{"compound": "Mo4C3", "space_group": "I4/mmm", "method": "r2SCAN meta-GGA", "density of states within about 0.2 eV of the Fermi level [states/eV per atom]": 0.451}